First-principles data

SiO2 (Fd-3m), +1.2% uniaxial strain along [001]
functional: GGA-PBE
remark: doubtful
harmonic mean of the directional hole effective masses: 1.418 m0

rhombohedral Al5P3As2 (R3m)
functional: vdW-DF-C09
harmonic mean of the directional hole effective masses: 0.350 m0

YGaO3 (R-3), R-3 order with 43% unlike pairs
functional: r²SCAN
remark: doubtful
harmonic mean of the directional hole effective masses: 4.653 m0

hexagonal strontium titanium trioxide (P6_3/mmc), +3.6% biaxial strain parallel to (0001)
functional: r2SCAN+D3(BJ)
harmonic mean of the directional hole effective masses: 1.553 m0
total energy per atom referenced to zero strain: 30.83 meV atom⁻¹
average in-plane stress (tensile positive): 10.71 GPa